Calculated properties

Crystal & Space group & Functional & Formation enthalpy [eV/atom] \\
\hline
triclinic InCuGeTe3Se & P1 & r²SCAN & -0.3 \\